Simulation summary

Formula & Space group & System & Functional & Remark & Result \\
\hline
reaction Al(CH3)2Cl* → Al(CH3)2* + Cl* on Al-terminated γ-TiAl(110) precovered with 7.3 Br per nm² & - & supercell area of 1.37 nm² & rev-vdW-DF2 & this method missed its lab check on clean surfaces' barriers; the layer has a lower arrangement that the search missed; the surface itself rearranges; may include a further rebuilding of the surface; any barrier to entering the layer is left out & energy of the transition state relative to the gas-phase reactant -0.66 eV \\
a-In–Ga–Zn–O with cation ratio In:Ga:Zn = 3:2:1 & - & O atom (bonded to 2 In and 1 Ga; to 3 In and 1 Ga without the defect; 3.40 Å from the defect) at an O vacancy with one H 6.8 Å away (charge +1; as H on metal; the missing O was bonded to 2 In, 1 Ga and 1 Zn; the metals nearest to the vacant site are Zn at 1.9 Å, In at 1.9 Å, Ga at 2.3 Å, In at 2.5 Å and In at 3.4 Å) & DFT-r2SCAN & not checked against measurements; a learned potential made the glass; includes a lasting rearrangement of the glass; without the cell's charged background, about 0.2 eV higher per unit of positive charge; with the core hole its sign may differ & initial-state O 1s binding-energy shift (relative to its element's mean in the defect-free film) 0.03 eV; initial-state O 1s binding-energy shift (relative to the same atom without the defect) -0.01 eV \\
C & Fd-3m & S on C's site, net spin 1 μB at charge +1 and 0 μB at charge 0 & DFT-r2SCAN & this method missed its lab check & transition level above valence band (+1/0) 3.29 eV; transition level below conduction band (+1/0) 1.07 eV \\
β-phase Si3N4(0001) with mixed surface termination, 6.0 NH2 plus 6.0 NH per nm² & - & etch step (*N)SiF3 + HF(g) + HF(g) → *NH + HF(g) + SiF4(g) (HF breaking the last Si-N back bond, with a second HF as the proton's relay; once the site has reacted with 2 HF; the site also has a dative bond), 1.50 nm² supercell & r2SCAN+rVV10 & this method missed its lab check on barriers; a higher saddle may lie on the way; a lower path may exist; other bonds change too; the reference surface relaxed to a lower form; the saddle covers only a later part of the step & activation barrier (from the adsorbed state) 2.07 eV \\
HfZrO4 & Pc & La on Hf's site next to Sc on Hf's site, polar orthorhombic phase, Hf and Zr in alternate (001) planes, charge -1, spin 1/2, about C1 symmetry, nucleus: O with 2 Hf at 2.05 to 2.15 Å and 1 Zr at 2.15 Å, 4.55 Å from the atom with the most spin & r2SCAN on HSE06 geometries & this charge is never the stable one & quadrupole coupling eQVzz/h of ¹⁷O 1.32 MHz; net spin on the atom (in its Voronoi cell) 0.035 electrons \\
Mo/Ta(100) (single adatom) & - & - & transition-state theory on RPBE with r2SCAN+rVV10's prefactor & the same calculation in r2SCAN+rVV10 missed its lab check on barriers & rate per path of hopping in the easiest direction (25 °C) 1.8e-11 s⁻¹; rate per path of hopping in the easiest direction (100 °C) 8.7e-07 s⁻¹; rate per path of hopping in the easiest direction (250 °C) 0.19 s⁻¹; rate per path of hopping in the easiest direction (400 °C) 180 s⁻¹ \\
a shorted capacitor of wurtzite Al0.67Sc0.33N (0001) between Ti-ended TiN(111) electrodes & - & 8 cation planes thick, ordered alloy with zigzag chains of the rarer cation, rock-salt TiN strained to fit the film, abrupt single-domain model, with Al in place of all the outermost cations at its top interface, polarized toward the top interface & HSE06 band edges on the r2SCAN+rVV10 line-up & this method missed its lab check; the electrode is strained by up to 5.6% & electron barrier (interface that the polarization points away from) 0.94 eV; electron barrier (interface that the polarization points toward) 2.05 eV; hole barrier (interface that the polarization points away from) 3.31 eV; hole barrier (interface that the polarization points toward) 2.19 eV \\
the aqueous cleavage of the Si-Sb bond of Si(OH)3-SbH2 (a cluster model of antimony-doped silicon) by HF2⁻ & - & 3 further explicit waters, etchant at 1 mol/L, associative path & ωB97M-V/C-PCM//B3LYP-D4 & this method missed its lab check & Gibbs energy of the reactant complex relative to the separated reactants (25 °C) 6.1 kJ/mol; Gibbs energy of the first transition state relative to the separated reactants (Si-F forms, 25 °C) 51.0 kJ/mol; Gibbs energy of the first intermediate relative to the separated reactants (adduct, 25 °C) 29.6 kJ/mol; Gibbs energy of the second intermediate relative to the separated reactants (with the bond broken and a new group on the center, 25 °C) -21.9 kJ/mol; Gibbs energy of the third transition state relative to the separated reactants (H transfer, 25 °C) -0.1 kJ/mol; Gibbs energy of the product complex relative to the separated reactants (25 °C) -86.2 kJ/mol \\
hydroxylated (-111) surface of monoclinic HfO2 with 2.3 terminal and 2.3 bridging OH groups per nm² & - & C atom (bonded to 3 H and C; one of 6 alike) of intact adsorbed 2,2,6,6-tetramethyl-3,5-heptanedione (enol), surface concentration Γ = 0.57 nm⁻² & r2SCAN on r2SCAN+rVV10 geometries & at best metastable, as a reacted form is lower & Bader charge of C (ground state) 0.02 e; Bader charge of C (with the core hole, counting its charge) -1.09 e; adsorbate's gain of Bader electrons with the core hole (which overstates the charge transfer) 0.08; range of the initial-state C 1s shifts over the like atoms (highest less lowest) 0.42 eV \\
BN & F-43m & Si on B's site next to Si on B's site, in its lowest form at each charge & DFT-r2SCAN & not checked against measurements & lowest principal value of the elastic dipole (positive if it expands the crystal) (charge +1, Fermi level at the valence band top) 27.6 eV; middle principal value of the elastic dipole (positive if it expands the crystal) (charge +1, Fermi level at the valence band top) 36.7 eV; highest principal value of the elastic dipole (positive if it expands the crystal) (charge +1, Fermi level at the valence band top) 38.2 eV \\
Si(111) with a full layer of F, one on each top Si atom & - & etch step (*Si)3SiF + Br(g) → (*Si)2SiBrF + *Si• (Br• breaking the Si-Si back bond), 1.15 nm² supercell & rev-vdW-DF2//r2SCAN+rVV10 & not checked against measurements; its electronic state is in doubt; without the halogen atom's spin-orbit coupling & reaction energy (from the separated reactants to the product) -1.16 eV \\
baddeleyite (zirconia) & - & Cl–La defect pair (Cl_O–La_Zr), charge -1, spin 1/2, on the O site with 3 Zr at a mean 2.09 Å, about C1 symmetry, nucleus: Zr with 7 O at 2.06 to 2.30 Å, 3.09 Å from the atom with the most spin & DFT-HSE06 & - & net spin on the atom (in its Voronoi cell) 0.180 electrons; net s spin on the atom (in its PAW sphere) 0.011 electrons; net p spin on the atom (in its PAW sphere) 0.001 electrons; net d spin on the atom (in its PAW sphere) 0.125 electrons; net f spin on the atom (in its PAW sphere) 0.001 electrons \\
HCOOH(a) → COOH(a) + H(a) on Ru(10-15) precovered with 1.2 2,4-dimethylpentadienyl/nm² & - & 1.69 nm² cell, dmpd: 2,4-dimethylpentadienyl & harmonic transition-state theory on r2SCAN+rVV10//rev-vdW-DF2 & the same calculation in rev-vdW-DF2 missed its lab check on clean surfaces' barriers & log10 of the forward rate constant in s⁻¹ (200 °C) 9.5; log10 of the forward rate constant in s⁻¹ (300 °C) 10.2; log10 of the forward rate constant in s⁻¹ (400 °C) 10.7; log10 of the backward rate constant in s⁻¹ (300 °C, per site at unit coverages) 3.2 \\
low-cristobalite SiO2(101) (single-silanol coverage: 4.9 nm⁻²) & - & band of the bend of OH bonded to Si (mixed with the Si-O stretch of OH bonded to Si; motion of the slab's own bonds; the lower in wavenumber of 2 such; one mode per cell) at the reacting site after the step O-SiMe3* + Sn(NMe2)4 → O-Sn(NMe2)3* + SiMe3(NMe2) (earlier: SiMe3(NMe2) binds at O-H and loses NMe2 as HNMe2), 1.6 nm² surface cell & DFT-PBEsol & such values missed their lab check in r2SCAN+rVV10; the product may have lower forms & harmonic wavenumber 984 cm-1 \\
single interstitial Nb atom in a-Hf41Si11N48 & - & largest-void insertion with ionic relaxation, mean of the per-site values & DFT-r2SCAN & not checked against measurements; a learned potential made the glass & solution energy (against bulk Nb) 0.84 eV \\
bare C54-phase TiSi2(001) & - & surface Ti atom (bonded to 7 Si, and to O of the adsorbate; level with the adsorbate-free surface's top heavy atom) beside intact adsorbed HCHO, surface concentration Γ = 0.64 nm⁻² & PBEsol ΔSCF on r2SCAN+rVV10 geometries & its lab check passed, but had no case like this; the thin slab distorts; the surface is metastable, as it has a lower form & core-level Ti 2p3/2 binding-energy shift (relative to the substrate's own line) 0.54 eV \\
gaseous MgCp2(OH2) & - & name: aquabis(cyclopentadienyl)magnesium & G0W0@ωB97X-D3(BJ)//ωB97X-D3(BJ) & not checked against measurements & binding energy of occupied level 8 (counted from the highest, with levels of like energy grouped) 14.0 eV; binding energy of occupied level 9 (counted from the highest, with levels of like energy grouped) 16.7 eV; binding energy of occupied level 10 (counted from the highest, with levels of like energy grouped) 17.0 eV; binding energy of occupied level 11 (counted from the highest, with levels of like energy grouped) 17.4 eV; binding energy of occupied level 12 (counted from the highest, with levels of like energy grouped) 20.3 eV; binding energy of occupied level 13 (counted from the highest, with levels of like energy grouped) 21.9 eV \\
Ge(100)-(2×1), with one SH and one H on each dimer, and every SH on the same side of the row & - & reaction S-H* + WF6 → S-WF5* + HF (first ligand exchange), 1.28 nm² cell & transition-state theory on HSE06-D3(BJ)//r2SCAN+rVV10 & r2SCAN+rVV10 missed its lab check on barriers & log10 of the rate constant of crossing the barrier in s⁻¹ (from the adsorbed state, 300 °C) 2.0; log10 of the rate constant of crossing the barrier in s⁻¹ (from the adsorbed state, 400 °C) 3.2 \\
In-Zn-O in the amorphous phase (In:Zn at. ratio 1:3) & - & O atom (bonded to 2 In and 2 Zn; 2.99 Å from the defect) at an O vacancy holding one H (charge -1; as H on metal; the missing O was bonded to 3 In and 1 Zn; nearest metals In at 1.6 Å, In at 2.0 Å, Zn at 2.3 Å, In at 2.7 Å and In at 3.6 Å) & DFT-r2SCAN & not checked against measurements; a learned potential made the glass; it may ionize in a larger cell; metals trap two of the electrons, and in HSE06 such forms are almost never as stable as charge +1; without the cell's charged background, about 0.2 eV higher per unit of positive charge; with the core hole its sign may differ & initial-state O 1s binding-energy shift (relative to its element's mean in the defect-free film) -0.11 eV; initial-state O 1s binding-energy shift (relative to the same atom without the defect) -0.07 eV \\
gaseous SnF2Cl2 & - & name: dichlorodifluorotin & binary-encounter-Bethe (BEB) theory on G0W0 levels//ωB97X-D3(BJ) & this method missed its lab check & peak total electron-impact ionization cross section 11.3 Å² \\
the aqueous cleavage of the Si-N bond of Si(CH2SiH3)(OH)2-NHSiH3 (a cluster model of SiCN) by water (helped by NH3) & - & 3 further explicit waters, etchant at 1 mol/L, associative path & LC-ωPBE-D3(BJ)/SMD//B3LYP-D4 & this method missed its lab check; ωB97M-V's Si-N barriers are far below those from measured etch rates & Gibbs energy barrier at 25 °C (largest rise from the reactants or any minimum reached first) 72.1 kJ/mol; log10 of the Eyring rate per bond in s⁻¹ (25 °C, 1 mol/L of etchant) 0.2 \\
w-indium nitride & - & F-for-N substitution (F_N), defect charge of +2 & r2SCAN + T-matrix & not checked against measurements; the defect's scattering is probably a little low; a charged defect's resonance can depend on the cell's size & lowest resonant phonon-scattering frequency (sharp or broad, from the scattering phase shifts) 2.3 THz \\
molybdenum disilicide (MoSi2) & I4/mmm & diffusion of interstitial B, highest saddle point on the [001] migration path, B adjacent to 6 Si and 2 Mo & DFT-r2SCAN & - & Bader charge of B -1.41 e; Bader volume of B 10.1 Å³ \\
gallium antimonide (GaSb) & F-43m & fully relaxed (111)[-1-12] shear deformation & DFT-r2SCAN & - & distance between the Ga-Sb neighbours that the load stretches most (at 31.5% shear strain) 2.836 Å \\
V on Ru's site in amorphous Ru72B28 & - & mean over sites & PBEsol on r2SCAN geometries & not checked against measurements; a learned potential made the glass; sites were chosen for an easy hop of the host's atom & binding energy to a neighbouring Ru vacancy (positive if they attract) -0.01 eV; barrier to hop into a neighbouring Ru vacancy 0.56 eV \\
In-Ga-O in the amorphous phase (In:Ga at. ratio 1:2) & - & O atom (of a hydroxyl; neighbours Ga at 2.09 Å (which has 5 O), In at 2.23 Å (5 O), In at 2.35 Å (6 O); H at 1.007 Å; 1.01 Å from the defect) at interstitial H (charge +1; as a hydroxyl; nearest metals Ga at 2.3 Å, In at 2.4 Å, In at 2.6 Å, Ga at 2.7 Å and In at 2.9 Å) & HSE06 on r2SCAN geometries & such values missed their lab check; a learned potential made the glass; the sign means little, as η is near 1 & quadrupole coupling C_Q of ¹⁷O -2.97 MHz; field-gradient asymmetry η 0.98 \\
near-interfacial V_O with a neighboring 2 O → 2 N substitution in the a-SiO2/a-InGaZnO4 stack (model 2) & - & 1.3 angstroms inside the InGaZnO4 (amorphous) from interface 2 & DFT-r2SCAN & one site in one model; a metastable level in HSE06; the glass itself may hold the carrier; a nearby site is lower; a lower state of another sort isn't counted; the defect moves or rebonds away from this site; includes a wider rearrangement of the stack; an unsure charge correction; a broken-symmetry spin state; the same calculation in HSE06 missed its lab check & transition level above valence band of amorphous InGaZnO4 (+5/+4) 1.17 eV; transition level above valence band of amorphous InGaZnO4 (+4/+3) 1.08 eV \\
Cu/Au(100) (single adatom) & - & - & transition-state theory on RPBE with r2SCAN+rVV10's prefactor & the same calculation in r2SCAN+rVV10 missed its lab check on barriers & rate per path of hopping in the easiest direction (25 °C) 2.8 s⁻¹; rate per path of hopping in the easiest direction (100 °C) 780 s⁻¹; rate per path of hopping in the easiest direction (250 °C) 480000 s⁻¹; rate per path of hopping in the easiest direction (400 °C) 1.7e+07 s⁻¹ \\
Ga-Zn-O in the amorphous phase (Ga:Zn at. ratio 5:1) & - & O atom (bonded to 3 Ga at 1.82 to 1.95 Å) (the higher in coupling of 2 such), pristine, quenched model 3 & LAK on r2SCAN geometries & such values missed their lab check; a learned potential made the glass & quadrupole coupling C_Q of ¹⁷O 5.71 MHz \\
the aqueous cleavage of the Hf-O bond of Hf(OH)3-OHf(OH)3 (a cluster model of HfO2) by F⁻ & - & 4 further explicit waters, etchant at 1 mol/L, a path on which the metal first binds the new group & ωB97M-V/SMD//B3LYP-D4 & this method missed its lab check; the metal has fewer neighbors than in many solids, so may react far more easily than its film; the metal may hold too few waters; ωB97M-V's barriers on metals are below measured ones; forms with a further bridge, which can be much lower, were left out & Gibbs energy barrier at 25 °C (largest rise from the reactants or any minimum reached first) 57.4 kJ/mol; log10 of the Eyring rate per bond in s⁻¹ (25 °C, 1 mol/L of etchant) 2.7 \\
(10-10) face of AlN whose topmost Al atoms each carry one NH2 and whose topmost N atoms each carry one H & - & band of the free N-H stretch of hydrogen-bonded NH2 bonded to Al (one mode per cell) at the reacting site before the step N-H* + N-Hf(NH2)3* → (N)2Hf(NH2)2* + NH3 (earlier: HfCl4 binds at N-H and loses Cl as HCl, then NH3 replaces the grafted group's Cl with NH2, releasing HCl (three times)), 0.9 nm² surface cell & DFT-PBEsol & not checked against measurements; another conformer than in r2SCAN+rVV10; rough, from few k-points & infrared intensity (per cell, summed over both in-plane directions) 40 km/mol \\
AlH(CH3) adsorbed on the CO-precovered Al-terminated RuAl(100) surface (11.2 CO/nm²) & - & supercell area of 1.07 nm² & rev-vdW-DF2 & this method missed its lab check on clean surfaces; the layer rearranges into a higher form than its reference, and a lower one may exist; an adsorbed state may be short-lived; it binds differently on the clean surface & change in adsorption energy from the clean surface (positive if weaker) 0.66 eV \\